When Pd2Na4O (No. 139) is calculated with DFT (r2SCAN), the K0 is 56 GPa.
We ran perturbation theory (r2SCAN) on AlHg2AgTe4 (No. 121) (temperature: 600, bands: hse06, carriers: holes, doping: 19) and found that its ε∞ (AMSET input) is 10.5.
When TiNbTe4 (P2/m) is calculated with r2SCAN+D4, the formation enthalpy is -0.67 eV per atom.
We ran r2SCAN+U on CdNiPd2O6 (Cmmm) and found that its formation enthalpy is -0.86 eV per atom.
When AlBP2 (No. 122) (carriers: electrons) is calculated with full matrix elements in PBEsol, on HSE06's bands, the electron mobility calculated with full electron–phonon matrix elements is 990 cm2/V·s.
When Ac2CuSbSe5 (Pnma) is calculated with r2SCAN, of the electrons alone, at long wavelengths, the index of refraction (n) is 3.349 and the double refraction is 0.239.
We ran r2SCAN+rVV10 on Au3AsS3 (No. 164) and found that its G is 3 GPa and its E is 10 GPa.
We ran HSE06, on the structure from r2SCAN+rVV10 on Mo16S31 (No. 160) and found that its ε∞ (HSE06) is 11.95.
We ran DFT (r2SCAN) on Ta3C2 (No. 167) and found that its net magnetization is 0.00 Bohr magnetons per atom.
We ran DFT (PBEsol) on Pd4SbAs3 (No. 187) and found that its K0 is 137 GPa.
When the (211) surface plane of VTa9O25 (No. 82) is calculated with DFT (r2SCAN) (remark: may be polar), the surface energy σ is 1.43 J/m2.
When AlMo2Nb (No. 131) is calculated with DFT (r2SCAN), the formation enthalpy is -0.26 eV per atom.
When Nb6HfBaK3Rb3O21 (No. 1) is calculated with DFT (r2SCAN), the theoretical bandgap is 2.76 eV.
When CaNd3Te4 (Pm-3m) is calculated with DFT (r2SCAN), the G is 28 GPa and the E is 72 GPa.
We ran AMSET (on HSE06's bands) on BiAl3In2Sb4 (No. 160) (wavelength: 940, thickness: 800, diameter: 10, bias: 2.8, gap: HSE06, bands: hse06) and found that its electron drift mobility in the photodiode is 2689.6 cm2/V·s and its hole drift mobility in the photodiode is 1119.6 cm2/V·s.
When Ga2Te5 (No. 124) is calculated with r2SCAN+rVV10, the volume per atom is 32.4 Å³ per atom.
When Ca7Si2Bi2 (No. 166) (temperature: 900, bands: hse06, carriers: holes, doping: 19) is calculated with perturbation theory (r2SCAN), the ε∞ (AMSET input) is 9.0.
We ran r2SCAN+rVV10 on Sn2Ca6Sr3GeS12 (No. 156) and found that its K0 is 52 GPa.
We ran DFT (r2SCAN) on Hf2GdRbO6 (No. 36) and found that its G is 88 GPa and its E is 221 GPa.
We ran hybrid DFT (HSE06) on CuSi2P3 (No. 9) and found that its net magnetization is 0.00 Bohr magnetons per atom.
When NiO (Fm-3m) (temperature: 300) is calculated with r2SCAN+U, the four-phonon contribution to the total scattering rate of heat-carrying phonons at room temperature (BTE, r2SCAN+U) is 9.4 %, the Λ50 (r2SCAN+U phonon BTE, 300 K) is 161.1 nm and the enhancement of lattice thermal conductivity by isotopic purification at room temperature (r2SCAN+U) is 4.0 %.
When MoNO2F5 (No. 1) is calculated with BSE on r2SCAN, the N K-edge linear dichroism is 25.63 Mb and the BSE core-exciton binding energy of the first N K-edge peak is 8.5 eV.
When VLu3O7 (No. 12) is calculated with DFT (r2SCAN), the density is 7.73 g cm⁻³, the energy relative to competing phases is 49 meV atom⁻¹ and the energy of cohesion is 6.89 eV per atom.
When HgIn2S4 (I-4) is calculated with Meep, on r2SCAN+rVV10 with the gap of HSE06, the WGP extinction ratio at λ = 193 nm is 34.5 dB and the wire grid polariser transmission at 193 nm is 23 %.